Calculated properties

Tl2ZnF8 in C2/m | r2SCAN+rVV10 | mean atomic volume: 13 Å³ per atom
Fe4LuGe2 in No. 58 | r2SCAN | mean atomic volume: 15 Å³ per atom